DFT results

* reaction SiOCH(CH2N(CH3)2)(CH3)* → dmap* + Si* on Ni(111), dmap: 1-dimethylamino-2-propoxide: optB88-vdW//rev-vdW-DF2 (remark: the same calculation in rev-vdW-DF2 missed its lab check) transition-state energy relative to the adsorbed reactant 1.08 eV
* CHCHCC* → CCHCC* + H* on Al/Co-terminated CoAl(110): rev-vdW-DF2 (remark: this method missed its lab check) transition-state energy relative to the adsorbed reactant 0.55 eV
* Ru(0001): H₂* → 2 H*: rev-vdW-DF2 (remark: this method missed its lab check; it probably has a faster way to split) transition-state energy relative to the adsorbed reactant 0.04 eV, apparent activation energy relative to the gas-phase reactant -0.49 eV
* transfer of one hydrogen atom from adsorbed CH₃CHC to the Mo/N-terminated β-Mo₂N(001) surface to leave adsorbed CH₂CHC: r2SCAN+rVV10//rev-vdW-DF2 (remark: the same calculation in rev-vdW-DF2 missed its lab check) transition-state energy relative to the adsorbed reactant 0.81 eV
* dissociation of adsorbed PO into adsorbed O and P on Rh(111): optB88-vdW//rev-vdW-DF2 (remark: the same calculation in rev-vdW-DF2 missed its lab check) transition-state energy relative to the adsorbed reactant 1.34 eV
* CF₃C(O)CC(CF₃)O(a) → CC(CF₃)O(a) + CF₃CO(a) on the iridium (111) surface: rev-vdW-DF2 (remark: this method missed its lab check) transition-state energy relative to the adsorbed reactant 0.61 eV
* decomposition of surface-bound POF₃ to surface-bound PF₂O and fluorine adatom on Mo(110): optB88-vdW//rev-vdW-DF2 (remark: the same calculation in rev-vdW-DF2 missed its lab check; the top lies below the separated reactants or products) transition-state energy relative to the adsorbed reactant -0.02 eV, apparent activation energy relative to the gas-phase reactant -1.80 eV
* elementary step CH₃O* + * → HCHO* + H* on TaSi₂(101̄2) with Si termination: rev-vdW-DF2 (remark: this method missed its lab check) transition-state energy relative to the adsorbed reactant 1.55 eV
* the reaction CH2* → CH* + H* on Al-terminated θ-CuAl2(001): RPBE//rev-vdW-DF2 (remark: the surface itself rearranges) transition-state energy relative to the adsorbed reactant 1.42 eV
* elementary step N(CH₃)₂* + * → CH₃NCH₂* + H* on Mo₃Si(110) with Si termination: rev-vdW-DF2 (remark: this method missed its lab check) transition-state energy relative to the adsorbed reactant 0.94 eV
* Si₃H₈* dissociation to SiH₃SiHSiH₃* and H* on NiSi(010) with mixed Ni/Si termination (indexed with b < a < c): optB88-vdW//rev-vdW-DF2 (remark: the same calculation in rev-vdW-DF2 missed its lab check; an adsorbate has partly split; further bonds break past the saddle) transition-state energy relative to the adsorbed reactant 0.21 eV
* *CHOH → *CH + *OH on the Al-terminated (100) facet of RuAl: RPBE//rev-vdW-DF2 transition-state energy relative to the adsorbed reactant 0.03 eV
* formation of CH₃CH₂CH₂C* and an adsorbed hydrogen atom from CH₃CH₂CH₂CH* on silicon-terminated C49-type TiSi₂(021) (Miller indices for a < c < b): RPBE//rev-vdW-DF2 transition-state energy relative to the adsorbed reactant 0.82 eV
* CH₃CHNCH₃* → CH₃CNCH₃* + H* on Al/Ir-terminated IrAl(110): r2SCAN+rVV10//rev-vdW-DF2 (remark: the same calculation in rev-vdW-DF2 missed its lab check) transition-state energy relative to the adsorbed reactant 0.43 eV, apparent activation energy relative to the gas-phase reactant -1.25 eV
* the reaction Ta(NH)Cl5* → Ta(HCl)NCl4* on N-terminated ε-TaN(10-11): rev-vdW-DF2 (remark: this method missed its lab check; the path may rise further; only an estimate, as no saddle converged; the top lies below the separated reactants or products) transition-state energy relative to the adsorbed reactant 0.62 eV
* reaction Si2H6* → SiH3SiH2* + H* on Si-terminated tetragonal MoSi2(112) precovered with 4.0 N(CH3)2 per nm², surface cell area 1.24 nm²: RPBE//rev-vdW-DF2 (remark: the barrier may be too high, as the path starts above the reactants' lowest state; the saddle is mainly another motion than the bond's breaking; the reactant is unbound in this method, so this means little) transition-state energy relative to the adsorbed reactant 2.01 eV
* surface reaction PF_ad → F_ad + P_ad on the Ni termination of δ-Ni₂Si(100) (unit cell with b < a < c): rev-vdW-DF2 (remark: this method missed its lab check) transition-state energy relative to the adsorbed reactant 0.62 eV
* reaction Co(tmeda)* → Co* + tmeda* on Si-terminated CoSi2(111) precovered with 16.1 Si per nm², 1.12 nm² cell, tmeda: tetramethylethylenediamine: rev-vdW-DF2 (remark: this method missed its lab check on clean surfaces' barriers) transition-state energy relative to the adsorbed reactant 1.13 eV, E_a,rev (from separately adsorbed products) 0.49 eV, ΔE_TS relative to the clean surface (gas-phase reference for both) 1.18 eV
* decomposition of surface-bound AlCl₃ to surface-bound AlCl₂ and chlorine adatom on W(110): RPBE//rev-vdW-DF2 (remark: it probably has a faster way to split) transition-state energy relative to the adsorbed reactant 0.16 eV, apparent activation energy relative to the gas-phase reactant -1.26 eV